Calculated properties

r²SCAN and r²SCAN+rVV10 run on delta-gallium(II) selenide (remark: signs depend on the cell's orientation) finished: electrons' part of the Pockels coefficient (r33) = 0.10 pm/V, electrons' part of the Pockels coefficient (r51) = 0.06 pm/V, electrons' part of the Pockels coefficient (r13) = 0.05 pm/V
r²SCAN run on h-yttrium indate (remark: signs depend on the cell's orientation) finished: electrons' part of the Pockels coefficient (r33) = -0.09 pm/V, electrons' part of the Pockels coefficient (r51) = 0.19 pm/V, electrons' part of the Pockels coefficient (r13) = 0.19 pm/V
r²SCAN run on ZnAlON (space group Pmc21) (remark: signs depend on the cell's orientation) finished: electrons' part of the Pockels coefficient (r13) = 1.31 pm/V, electrons' part of the Pockels coefficient (r51) = 1.30 pm/V, electrons' part of the Pockels coefficient (r23) = -0.15 pm/V, electrons' part of the Pockels coefficient (r33) = 0.12 pm/V, electrons' part of the Pockels coefficient (r42) = -0.15 pm/V
r²SCAN run on Ag2SO4 (space group I-42m) (remark: signs depend on the cell's orientation) finished: electrons' part of the Pockels coefficient (r63) = -0.22 pm/V, electrons' part of the Pockels coefficient (r41) = -0.22 pm/V
r²SCAN run on alpha-lead(II) orthovanadate (remark: signs depend on the cell's orientation) finished: electrons' part of the Pockels coefficient (r61) = -0.70 pm/V, electrons' part of the Pockels coefficient (r12) = -0.62 pm/V, electrons' part of the Pockels coefficient (r22) = 0.73 pm/V, electrons' part of the Pockels coefficient (r41) = 0.32 pm/V, electrons' part of the Pockels coefficient (r52) = 0.28 pm/V, electrons' part of the Pockels coefficient (r43) = 0.04 pm/V
r²SCAN run on La(CO3)F (space group P-62m) (remark: signs depend on the cell's orientation) finished: electrons' part of the Pockels coefficient (r11) = -0.41 pm/V
r²SCAN run on V₂HfCaO₈ (space group #119) (remark: signs depend on the cell's orientation) finished: electrons' part of the Pockels coefficient (r13) = 0.52 pm/V, electrons' part of the Pockels coefficient (r51) = 0.43 pm/V
r²SCAN and r²SCAN+rVV10 run on Cs₂Te₃ (space group #36) (remark: signs depend on the cell's orientation) finished: electrons' part of the Pockels coefficient (r33) = 35.0 pm/V, electrons' part of the Pockels coefficient (r51) = 31.6 pm/V, electrons' part of the Pockels coefficient (r13) = 24.6 pm/V, electrons' part of the Pockels coefficient (r42) = 0.57 pm/V, electrons' part of the Pockels coefficient (r23) = 1.14 pm/V
r²SCAN and r²SCAN+rVV10 run on AsOF3 (space group P1) (remark: signs depend on the cell's orientation) finished: electrons' part of the Pockels coefficient (r11) = -1.75 pm/V, electrons' part of the Pockels coefficient (r22) = 0.33 pm/V, electrons' part of the Pockels coefficient (r51) = -0.19 pm/V, electrons' part of the Pockels coefficient (r33) = -0.15 pm/V, electrons' part of the Pockels coefficient (r31) = 0.38 pm/V, electrons' part of the Pockels coefficient (r13) = -0.15 pm/V
r²SCAN run on YBO2Te (space group Cmc21) (remark: signs depend on the cell's orientation) finished: electrons' part of the Pockels coefficient (r51) = -0.26 pm/V, electrons' part of the Pockels coefficient (r13) = -0.20 pm/V, electrons' part of the Pockels coefficient (r33) = 0.17 pm/V, electrons' part of the Pockels coefficient (r42) = -0.24 pm/V, electrons' part of the Pockels coefficient (r23) = -0.30 pm/V
r²SCAN run on ordered BaGe₂.₅Si₁.₅O₉ (space group #174) (remark: signs depend on the cell's orientation) finished: electrons' part of the Pockels coefficient (r22) = -0.10 pm/V, electrons' part of the Pockels coefficient (r11) = -0.02 pm/V
r²SCAN run on CrAg₃O₄F (space group #215) (remark: signs depend on the cell's orientation) finished: electrons' part of the Pockels coefficient (r41) = -1.73 pm/V
r²SCAN run on As2O5 (space group P41212) (remark: signs depend on the cell's orientation) finished: electrons' part of the Pockels coefficient (r41) = 0.00 pm/V
r²SCAN run on Sn₃Ti₂O₁₀ (space group #35) (remark: signs depend on the cell's orientation) finished: electrons' part of the Pockels coefficient (r42) = -0.03 pm/V, electrons' part of the Pockels coefficient (r51) = 0.00 pm/V, electrons' part of the Pockels coefficient (r23) = -0.03 pm/V, electrons' part of the Pockels coefficient (r13) = 0.00 pm/V, electrons' part of the Pockels coefficient (r33) = 0.00 pm/V
r²SCAN run on CsZn₂BO₃Cl₂ (space group #155) (remark: signs depend on the cell's orientation) finished: electrons' part of the Pockels coefficient (r11) = -0.41 pm/V, electrons' part of the Pockels coefficient (r41) = 0.00 pm/V
r²SCAN run on Ga₂GeO₄ (space group #40) (remark: signs depend on the cell's orientation) finished: electrons' part of the Pockels coefficient (r51) = 0.49 pm/V, electrons' part of the Pockels coefficient (r33) = 1.36 pm/V, electrons' part of the Pockels coefficient (r13) = 0.51 pm/V, electrons' part of the Pockels coefficient (r23) = 0.12 pm/V, electrons' part of the Pockels coefficient (r42) = 0.11 pm/V
r²SCAN run on ZnSrB₂O₅ (space group #5) (remark: signs depend on the cell's orientation) finished: electrons' part of the Pockels coefficient (r41) = 0.51 pm/V, electrons' part of the Pockels coefficient (r52) = 0.52 pm/V, electrons' part of the Pockels coefficient (r12) = -0.62 pm/V, electrons' part of the Pockels coefficient (r32) = -0.37 pm/V, electrons' part of the Pockels coefficient (r63) = 0.47 pm/V, electrons' part of the Pockels coefficient (r61) = -0.62 pm/V
r²SCAN and r²SCAN+rVV10 run on SnNaN (space group #186) (remark: signs depend on the cell's orientation) finished: electrons' part of the Pockels coefficient (r51) = 0.95 pm/V, electrons' part of the Pockels coefficient (r33) = -1.20 pm/V, electrons' part of the Pockels coefficient (r13) = 0.60 pm/V
r²SCAN and r²SCAN+rVV10 run on GaInS₃ (space group #36) (remark: signs depend on the cell's orientation) finished: electrons' part of the Pockels coefficient (r23) = -0.99 pm/V, electrons' part of the Pockels coefficient (r33) = 0.50 pm/V, electrons' part of the Pockels coefficient (r13) = -0.49 pm/V, electrons' part of the Pockels coefficient (r42) = -0.78 pm/V, electrons' part of the Pockels coefficient (r51) = -0.48 pm/V
r²SCAN and r²SCAN+rVV10 run on dirubidium trisulfide (space group #36) (remark: signs depend on the cell's orientation) finished: electrons' part of the Pockels coefficient (r33) = 11.3 pm/V, electrons' part of the Pockels coefficient (r51) = 7.38 pm/V, electrons' part of the Pockels coefficient (r13) = 5.99 pm/V, electrons' part of the Pockels coefficient (r42) = 1.27 pm/V, electrons' part of the Pockels coefficient (r23) = 1.42 pm/V
r²SCAN run on Ba5Bi2O10 (space group Cc) (remark: signs depend on the cell's orientation) finished: electrons' part of the Pockels coefficient (r42) = 1.59 pm/V, electrons' part of the Pockels coefficient (r51) = -1.38 pm/V, electrons' part of the Pockels coefficient (r53) = 0.80 pm/V, electrons' part of the Pockels coefficient (r31) = 0.74 pm/V, electrons' part of the Pockels coefficient (r11) = -1.88 pm/V, electrons' part of the Pockels coefficient (r62) = -0.38 pm/V
r²SCAN run on AlZnPSe (space group #160) (remark: signs depend on the cell's orientation) finished: electrons' part of the Pockels coefficient (r33) = -1.76 pm/V, electrons' part of the Pockels coefficient (r22) = 1.31 pm/V, electrons' part of the Pockels coefficient (r51) = 1.00 pm/V, electrons' part of the Pockels coefficient (r13) = 1.03 pm/V
r²SCAN run on strontium zincate (space group #152) (remark: signs depend on the cell's orientation) finished: electrons' part of the Pockels coefficient (r11) = -0.94 pm/V, electrons' part of the Pockels coefficient (r41) = 0.00 pm/V
r²SCAN and r²SCAN+rVV10 run on ordered Mg₀.₂₅Hg₀.₂₅Zn₀.₅Se (space group #121) (remark: signs depend on the cell's orientation) finished: electrons' part of the Pockels coefficient (r63) = -3.09 pm/V, electrons' part of the Pockels coefficient (r41) = -3.05 pm/V
r²SCAN run on magnesium dititanate (space group #36) (remark: signs depend on the cell's orientation) finished: electrons' part of the Pockels coefficient (r33) = -0.70 pm/V, electrons' part of the Pockels coefficient (r13) = 0.02 pm/V, electrons' part of the Pockels coefficient (r42) = -0.02 pm/V, electrons' part of the Pockels coefficient (r51) = 0.02 pm/V, electrons' part of the Pockels coefficient (r23) = -0.02 pm/V
r²SCAN and r²SCAN+rVV10 run on K2ZnBr4 (space group P21) (remark: signs depend on the cell's orientation) finished: electrons' part of the Pockels coefficient (r32) = -0.17 pm/V, electrons' part of the Pockels coefficient (r52) = 0.00 pm/V, electrons' part of the Pockels coefficient (r22) = 0.49 pm/V, electrons' part of the Pockels coefficient (r43) = -0.16 pm/V, electrons' part of the Pockels coefficient (r12) = -0.12 pm/V, electrons' part of the Pockels coefficient (r63) = 0.00 pm/V
r²SCAN run on IrNb₃P₆O₂₄ (space group #146) (remark: signs depend on the cell's orientation) finished: electrons' part of the Pockels coefficient (r33) = 6.65 pm/V, electrons' part of the Pockels coefficient (r22) = -4.85 pm/V, electrons' part of the Pockels coefficient (r51) = -3.90 pm/V, electrons' part of the Pockels coefficient (r13) = -3.77 pm/V, electrons' part of the Pockels coefficient (r11) = 0.59 pm/V, electrons' part of the Pockels coefficient (r41) = 0.00 pm/V
r²SCAN run on half-Heusler SnRhNb (remark: signs depend on the cell's orientation) finished: electrons' part of the Pockels coefficient (r41) = -1.48 pm/V
r²SCAN run on YAsO3 (space group R3m) (remark: signs depend on the cell's orientation) finished: electrons' part of the Pockels coefficient (r22) = -0.93 pm/V, electrons' part of the Pockels coefficient (r33) = -1.11 pm/V, electrons' part of the Pockels coefficient (r13) = 0.18 pm/V, electrons' part of the Pockels coefficient (r51) = 0.20 pm/V
r²SCAN run on WNa₅O₄N (space group #36) (remark: signs depend on the cell's orientation) finished: electrons' part of the Pockels coefficient (r33) = -0.75 pm/V, electrons' part of the Pockels coefficient (r23) = 0.61 pm/V, electrons' part of the Pockels coefficient (r42) = 0.62 pm/V, electrons' part of the Pockels coefficient (r51) = 0.14 pm/V, electrons' part of the Pockels coefficient (r13) = 0.14 pm/V
r²SCAN and r²SCAN+rVV10 run on MgSr₂AsP (space group #36) (remark: signs depend on the cell's orientation) finished: electrons' part of the Pockels coefficient (r33) = -0.08 pm/V, electrons' part of the Pockels coefficient (r23) = 0.36 pm/V, electrons' part of the Pockels coefficient (r42) = 0.34 pm/V, electrons' part of the Pockels coefficient (r13) = 0.08 pm/V, electrons' part of the Pockels coefficient (r51) = 0.08 pm/V
r²SCAN run on wurtsalt ZnZrN2 (space group P3m1) (remark: signs depend on the cell's orientation) finished: electrons' part of the Pockels coefficient (r22) = 0.62 pm/V, electrons' part of the Pockels coefficient (r51) = -0.39 pm/V, electrons' part of the Pockels coefficient (r13) = -0.32 pm/V, electrons' part of the Pockels coefficient (r33) = -0.79 pm/V